First-principles data

Q: What does vdW-DF-cx give for ThSe3 in P21/m?
A: The calculated band gap is 1.03 eV.

Q: What does HSE give for SnTa2O7 (tin tantalum oxide) in I-4m2, tetragonal?
A: The calculated band gap is 4.27 eV.

Q: What does DD-r2SCANH give for K2Ca2Si2O7 in P-31m, trigonal?
A: The calculated band gap is 8.73 eV.

Q: What does r²SCAN give for K2CN2 in C2/m, monoclinic?
A: The calculated band gap is 3.87 eV.